Calculations on ZrCu₃Al₂ (P6/mmm) with r²SCAN yield a mean atomic volume of 14.7 Å3/atom.

Calculations on La3Ru2Ag (P4/mmm) with r²SCAN yield a mean atomic volume of 24.1 Å3/atom.

With r²SCAN, we obtain for Ba4SrIr (C2/c) a mean atomic volume of 53.2 Å3/atom.

Calculations on Pd₆ZnAs₂ (C2/m) with r²SCAN yield a mean atomic volume of 15.1 Å3/atom.

Calculations on Tl2CuCrSe4 (C2/c) with r²SCAN+rVV10 yield a mean atomic volume of 25.6 Å3/atom.

With r²SCAN+U, we obtain for BaGdAgFeO₅ (P4mm) a mean atomic volume of 14.0 Å3/atom.

With r²SCAN+rVV10, we obtain for C₁₆H₉N₃O₂ (Cc) a mean atomic volume of 9.8 Å3/atom.

Calculations on FeNbO₃F (P2₁/m) with r²SCAN+U yield a mean atomic volume of 12.5 Å3/atom.